Q: What does r2SCAN give for Al3Au2NiZr3 (No. 189)?
A: The reflectance at 450 nm is 49 %, the reflectance at 550 nm is 51 %, the reflectance at 633 nm is 55 % and the reflectance at 650 nm is 55 %.

Q: What does r2SCAN give for Fe2EuP2 (No. 139)?
A: The reflectance at 450 nm is 42 %, the reflectance at 550 nm is 53 %, the reflectance at 633 nm is 51 % and the reflectance at 650 nm is 51 %.

Q: What does r2SCAN give for Ba3Ga5 (Cmcm)?
A: The reflectance at 450 nm is 51 %, the reflectance at 550 nm is 46 %, the reflectance at 633 nm is 48 % and the reflectance at 650 nm is 48 %.

Q: What does r2SCAN give for IrNiVTa (No. 47)?
A: The reflectance at 450 nm is 55 %, the reflectance at 550 nm is 60 %, the reflectance at 633 nm is 60 % and the reflectance at 650 nm is 60 %.

Task: estimate the r2SCAN result for Ga2Ra (No. 191).
Answer: reflectance at 450 nm 49 %, reflectance at 550 nm 40 %, reflectance at 633 nm 33 % and reflectance at 650 nm 34 %

Task: estimate the r2SCAN result for Ru2TiSc (No. 123).
Answer: reflectance at 450 nm 52 %, reflectance at 550 nm 54 %, reflectance at 633 nm 55 % and reflectance at 650 nm 55 %

Q: What does r2SCAN+rVV10 give for Sr2InGaN (P21/m)?
A: The reflectance at 450 nm is 43 %, the reflectance at 550 nm is 39 %, the reflectance at 633 nm is 42 % and the reflectance at 650 nm is 43 %.

Q: What does r2SCAN give for ZrTiZnIn (P4mm)?
A: The reflectance at 450 nm is 44 %, the reflectance at 550 nm is 48 %, the reflectance at 633 nm is 50 % and the reflectance at 650 nm is 51 %.

Task: estimate the r2SCAN result for Ni7AlAs2 (I4/mmm).
Answer: reflectance at 450 nm 50 %, reflectance at 550 nm 62 %, reflectance at 633 nm 65 % and reflectance at 650 nm 65 %

Q: What does r2SCAN give for AlMg14Sb (No. 38)?
A: The reflectance at 450 nm is 87 %, the reflectance at 550 nm is 86 %, the reflectance at 633 nm is 86 % and the reflectance at 650 nm is 86 %.

Task: estimate the r2SCAN result for Ga3Pd9Sr (No. 12).
Answer: reflectance at 450 nm 55 %, reflectance at 550 nm 56 %, reflectance at 633 nm 58 % and reflectance at 650 nm 58 %

Task: estimate the r2SCAN result for SnSr2Ge2 (No. 65).
Answer: reflectance at 450 nm 43 %, reflectance at 550 nm 39 %, reflectance at 633 nm 40 % and reflectance at 650 nm 40 %

Task: estimate the r2SCAN result for Zn3PtRh2Mg3 (No. 189).
Answer: reflectance at 450 nm 48 %, reflectance at 550 nm 52 %, reflectance at 633 nm 56 % and reflectance at 650 nm 57 %

Task: estimate the r2SCAN result for AgPd4Y5 (No. 123).
Answer: reflectance at 450 nm 33 %, reflectance at 550 nm 46 %, reflectance at 633 nm 57 % and reflectance at 650 nm 60 %

Task: estimate the r2SCAN result for Zn2LaCa (No. 225).
Answer: reflectance at 450 nm 64 %, reflectance at 550 nm 63 %, reflectance at 633 nm 58 % and reflectance at 650 nm 57 %

Q: What does r2SCAN give for YCrB4-type AlTmB4?
A: The reflectance at 450 nm is 42 %, the reflectance at 550 nm is 45 %, the reflectance at 633 nm is 49 % and the reflectance at 650 nm is 49 %.

Q: What does r2SCAN give for TaSc2MgN4 (No. 10)?
A: The reflectance at 450 nm is 25 %, the reflectance at 550 nm is 12 %, the reflectance at 633 nm is 12 % and the reflectance at 650 nm is 20 %.

Q: What does r2SCAN give for Sc4Ru2ZnGa (R-3m)?
A: The reflectance at 450 nm is 46 %, the reflectance at 550 nm is 45 %, the reflectance at 633 nm is 40 % and the reflectance at 650 nm is 39 %.

Q: What does r2SCAN+rVV10 give for TiTe3 (Cmcm)?
A: The reflectance at 450 nm is 54 %, the reflectance at 550 nm is 47 %, the reflectance at 633 nm is 43 % and the reflectance at 650 nm is 44 %.

Q: What does r2SCAN give for Al7Cu5Mg (No. 44)?
A: The reflectance at 450 nm is 74 %, the reflectance at 550 nm is 72 %, the reflectance at 633 nm is 66 % and the reflectance at 650 nm is 66 %.

Task: estimate the r2SCAN result for Al6CrHf (No. 123).
Answer: reflectance at 450 nm 55 %, reflectance at 550 nm 57 %, reflectance at 633 nm 58 % and reflectance at 650 nm 58 %

Q: What does r2SCAN give for AlZnYGe2 (No. 156)?
A: The reflectance at 450 nm is 52 %, the reflectance at 550 nm is 43 %, the reflectance at 633 nm is 45 % and the reflectance at 650 nm is 46 %.

Task: estimate the r2SCAN result for PdZr2 (No. 140).
Answer: reflectance at 450 nm 55 %, reflectance at 550 nm 61 %, reflectance at 633 nm 64 % and reflectance at 650 nm 63 %

Task: estimate the r2SCAN result for AlZn2Fe (No. 139).
Answer: reflectance at 450 nm 62 %, reflectance at 550 nm 55 %, reflectance at 633 nm 53 % and reflectance at 650 nm 53 %